Calculated properties

crystal; space group; system; functional; remark; result
AuCu3Sn2Bi2; P3m1; (11-20) face, 6.4 Å film; hybrid DFT (HSE06); doubtful; density of states within about 0.2 eV of the Fermi level 0.366 states/eV per atom
SrPtAgGa2; P4/nmm; (100) surface, 8.8 Å film; DFT-PBEsol; doubtful; density of states within about 0.2 eV of the Fermi level 0.587 states/eV per atom
TaMoN2; P-6m2; (11-20) face, 7.2 Å film; DFT-PBEsol; -; density of states within about 0.2 eV of the Fermi level 0.556 states/eV per atom
Au3SnSb2; I4/mmm; (100) face, 4.0 Å film; hybrid DFT (HSE06); -; density of states within about 0.2 eV of the Fermi level 0.356 states/eV per atom
Sc4GaC2Bi; P-6m2; (11-20) face, 6.7 Å film; r2SCAN+D3(BJ); -; density of states within about 0.2 eV of the Fermi level 0.265 states/eV per atom
UWC2; Pnma; (001) face, 11.0 Å film; DFT-PBEsol; -; density of states within about 0.2 eV of the Fermi level 1.104 states/eV per atom
MnAl; P4/mmm; (101) face, 6.4 Å film; hybrid DFT (HSE06); -; "density of states within about 0.2 eV of the Fermi level 0.341 states/eV per atom; spin polarisation near the Fermi level -19.05 %; largest spin moment on one atom 3.912 μB"
YbMgGe; Pnma; (100) face, 7.2 Å film; DFT-PBEsol; -; density of states within about 0.2 eV of the Fermi level 1.880 states/eV per atom
CeOBiS2; P4/nmm; -; DFT-PBEsol; -; "density of states within about 0.2 eV of the Fermi level 1.857 states/eV per atom; spin polarisation near the Fermi level 84.66 %; largest spin moment on one atom 0.619 μB"
MnCoPt2Ni2; P2/m; (001) face, 12.7 Å film; DFT-PBEsol; -; "density of states within about 0.2 eV of the Fermi level 1.090 states/eV per atom; spin polarisation near the Fermi level -8.26 %; largest spin moment on one atom 3.300 μB"
Sc3Pt2; P-3m1; -; DFT-PBEsol; -; "density of states within about 0.2 eV of the Fermi level 0.529 states/eV per atom; shear modulus (Hill average) 48.02 GPa; Young's modulus (Hill average) 127.0 GPa; elastic constant C11 176.4 GPa; elastic constant C12 86.16 GPa; elastic constant C13 90.17 GPa"
Y4HfN5; I4/m; -; DFT (LDA); -; density of states within about 0.2 eV of the Fermi level 0.140 states/eV per atom
Fe4CoSi; P4/mmm; (110) face, 7.9 Å film; hybrid DFT (HSE06); -; "density of states within about 0.2 eV of the Fermi level 0.233 states/eV per atom; spin polarisation near the Fermi level 1.42 %; largest spin moment on one atom 3.244 μB"
RbO2F2; C2/m; -; hybrid DFT (HSE06); -; density of states within about 0.2 eV of the Fermi level 0.595 states/eV per atom
WCo2Al; P4/mmm; (110) face, 3.8 Å film; r2SCAN+rVV10; -; density of states within about 0.2 eV of the Fermi level 0.973 states/eV per atom
Fe4Al3; -; (001)-oriented film, about 10 Å thick ({100} on the underlying cubic axes), with Ga for the outermost Al; hybrid DFT (HSE06); -; "density of states within about 0.2 eV of the Fermi level 0.260 states/eV per atom; spin polarisation near the Fermi level -26.12 %; largest spin moment on one atom 2.811 μB"
Sc2HfPd3Ge3; Amm2; (010) face, 17.4 Å film; hybrid DFT (HSE06); -; density of states within about 0.2 eV of the Fermi level 0.381 states/eV per atom
TaNb2Mo3; Amm2; (010) face, 9.6 Å film; hybrid DFT (HSE06); -; density of states within about 0.2 eV of the Fermi level 0.744 states/eV per atom
VMoC; P3m1; (11-20) face, 5.9 Å film; optB88-vdW; -; density of states within about 0.2 eV of the Fermi level 0.977 states/eV per atom
LaPtGa2Al; Imm2; (100) face, 4.3 Å film; DFT (r2SCAN); -; density of states within about 0.2 eV of the Fermi level 0.849 states/eV per atom
LaRu2Ge2; I4/mmm; (100) face, 8.5 Å film; r2SCAN+SOC; -; density of states within about 0.2 eV of the Fermi level 0.822 states/eV per atom
Rh5Ni4; I4/mmm; (101) face, 13.2 Å film; DFT (r2SCAN); -; "density of states within about 0.2 eV of the Fermi level 1.185 states/eV per atom; spin polarisation near the Fermi level -29.85 %; largest spin moment on one atom 1.060 μB"
ordered MoP1.5As0.5; Cm; -; DFT (r2SCAN); -; density of states within about 0.2 eV of the Fermi level 0.158 states/eV per atom
Zr4CuC2N; R-3m; (11-20) face, 4.9 Å film; DFT (r2SCAN); -; density of states within about 0.2 eV of the Fermi level 0.474 states/eV per atom